DFT results

With r2SCAN, we obtain for tetragonal Ni12TaSi3 in P4/mmm, No. 123 an interband ε2 (3 eV) of 15 and an interband ε2 (5 eV) of 7.9.